{"formula": "Ge₂HfSi₂Ti(110)", "sg": "#22", "case": "film 6.5 angstroms in thickness", "xc": "PET-OMat-S (machine-learned potential)", "specific surface energy [J/m2]": 1.4}